junitoite (CaZn2Si2O7·H2O)
functional: r2SCAN
electrons per atom (filled shells, Zn 3d): 9.9
band centre from the valence band top (filled shells, Zn 3d): -3.90 eV
electrons per atom (filled shells, H 1s): 0.4
band centre from the valence band top (filled shells, H 1s): -6.76 eV
electrons per atom (filled shells, Si 3p): 0.9
band centre from the valence band top (filled shells, Si 3p): -4.20 eV

monoclinic TaNbRu2Sb2 in Pm
functional: r2SCAN
electrons per atom (filled shells, Ta 5d): 3.8
band centre from the valence band top (filled shells, Ta 5d): -2.15 eV
electrons per atom (filled shells, Nb 4d): 4.1
band centre from the valence band top (filled shells, Nb 4d): -2.08 eV
electrons per atom (filled shells, Ru 4d): 7.5
band centre from the valence band top (filled shells, Ru 4d): -2.43 eV

monoclinic TiVN in P2_1/c
functional: r2SCAN
electrons per atom (filled shells, Ti 3d): 2.8
band centre from the Fermi level (filled shells, Ti 3d): -2.07 eV
electrons per atom (filled shells, V 3d): 3.7
band centre from the Fermi level (filled shells, V 3d): -2.05 eV
electrons per atom (filled shells, N 2p): 4.1
band centre from the Fermi level (filled shells, N 2p): -5.61 eV

monoclinic Ba2ZnPN in P2_1/m
functional: r2SCAN+rVV10
electrons per atom (filled shells, N 2p): 4.7
band centre from the valence band top (filled shells, N 2p): -1.30 eV

orthorhombic CaLa2Ga in Cmcm
functional: r2SCAN
electrons per atom (filled shells, La 5d): 2.3
band centre from the Fermi level (filled shells, La 5d): -1.05 eV
electrons per atom (filled shells, La 4f): 0.1
band centre from the Fermi level (filled shells, La 4f): -0.71 eV
electrons per atom (filled shells, Ga 4s): 1.3
band centre from the Fermi level (filled shells, Ga 4s): -5.88 eV

monoclinic LiCuSnO4 in C2/m
functional: r2SCAN
electrons per atom (filled shells, Cu 3d): 9.0
band centre from the valence band top (filled shells, Cu 3d): -3.31 eV
electrons per atom (filled shells, Sn 5s): 0.6
band centre from the valence band top (filled shells, Sn 5s): -6.47 eV
electrons per atom (filled shells, Sn 5p): 0.9
band centre from the valence band top (filled shells, Sn 5p): -4.07 eV

orthorhombic Hf6MoZn5 in Cmmm
functional: r2SCAN
electrons per atom (filled shells, Hf 5d): 3.4
band centre from the Fermi level (filled shells, Hf 5d): -1.87 eV
electrons per atom (filled shells, Mo 4d): 5.6
band centre from the Fermi level (filled shells, Mo 4d): -1.61 eV
electrons per atom (filled shells, Zn 3d): 9.9
band centre from the Fermi level (filled shells, Zn 3d): -7.23 eV

Cu3Si2 in R-3m
functional: r2SCAN
electrons per atom (filled shells, Cu 3d): 9.7
band centre from the Fermi level (filled shells, Cu 3d): -3.72 eV
electrons per atom (filled shells, Si 3p): 3.0
band centre from the Fermi level (filled shells, Si 3p): -5.24 eV

rhombohedral NiFe2(PO4)3 in R-3c
functional: r2SCAN+U
electrons per atom (filled shells, Ni 3d): 8.1
band centre from the Fermi level (filled shells, Ni 3d): -2.79 eV
electrons per atom (filled shells, Fe 3d): 5.6
band centre from the Fermi level (filled shells, Fe 3d): -5.73 eV
electrons per atom (filled shells, P 3p): 1.0
band centre from the Fermi level (filled shells, P 3p): -5.12 eV

CdGaBrCl4 in C2/m
functional: r2SCAN+rVV10
electrons per atom (filled shells, Cd 4d): 10
band centre from the valence band top (filled shells, Cd 4d): -7.36 eV
electrons per atom (filled shells, Ga 4s): 0.9
band centre from the valence band top (filled shells, Ga 4s): -8.12 eV
electrons per atom (filled shells, Ga 4p): 1.5
electrons per atom (filled shells, Br 4p): 5.5

RbGe2SbCl8 in P-1
functional: r2SCAN+rVV10
electrons per atom (filled shells, Rb 4p): 6.0
band centre from the valence band top (filled shells, Rb 4p): -9.62 eV
electrons per atom (filled shells, Ge 4s): 1.9
band centre from the valence band top (filled shells, Ge 4s): -5.76 eV
electrons per atom (filled shells, Ge 4p): 1.6
electrons per atom (filled shells, Sb 5s): 1.9

trigonal TlTa(PO4)2 in P-3m1
functional: r2SCAN
electrons per atom (filled shells, Tl 6s): 2.0
band centre from the valence band top (filled shells, Tl 6s): -1.92 eV
electrons per atom (filled shells, Tl 6p): 0.3
band centre from the valence band top (filled shells, Tl 6p): -2.46 eV
electrons per atom (filled shells, Ta 5d): 2.4
band centre from the valence band top (filled shells, Ta 5d): -5.15 eV